Simulation summary

DFT-r2SCAN run on Nb6HfBaRb6O21 in R3 finished: volumetric mass density = 5.95 g/cm^3, E_coh per atom = 6.01 eV per atom
DFT-r2SCAN run on Sr3LaO4 in Pm-3m finished: volumetric mass density = 5.68 g/cm^3, decomposition energy ΔEd (compound minus competing phases) = 66 meV atom⁻¹, E_coh per atom = 5.53 eV per atom, N(EF) = 0.21 per eV per atom
r²SCAN+rVV10 run on K2CdZnP2 in Pmm2 finished: volumetric mass density = 3.42 g/cm^3, decomposition energy ΔEd (compound minus competing phases) = 31 meV atom⁻¹, E_coh per atom = 2.49 eV per atom
DFT-r2SCAN run on fluorite cadmium fluoride finished: volumetric mass density = 6.38 g/cm^3, decomposition energy ΔEd (compound minus competing phases) = -860 meV atom⁻¹, E_coh per atom = 3.44 eV per atom [measured: density 6.386 g/cm³ (fluorite, 295 K, X-ray), cohesive energy 3.32 eV per atom (heats of formation)]